* an O vacancy with added H near the interface of amorphous SiO2 on amorphous InGaZnO4, 5.6 Å into the amorphous SiO2 from interface 2: HISS (remark: one site in one model; shallow levels aren't counted; the passivant doesn't stay bonded at the defect) stable charge state q at E_F = E_V (amorphous InGaZnO4) 3 e, stable charge state with the Fermi level at the conduction band minimum of a-InGaZnO4 1 e
* amorphous LaAlO3, reaction La-O + HBr → La-Br + H-O of one molecule with one La-O bond, at one 2.45 Å bond picked for a low transition state, with the attacked La bonded to 7 O, and the leaving O to 1 Al and 2 La at angles of 96° and 122° to the bond, in the product: r²SCAN+rVV10 (remark: a learned potential made the glass; other bonds change too; the molecule falls apart with no barrier; the attacked bond doesn't fully break) net atomic charge on the attacked La (Bader) 2.17 e, partial charge (Bader) on the leaving O -1.49 e, partial charge (Bader) on the molecule's Br -0.71 e, net Bader charge on the transferring H 0.64 e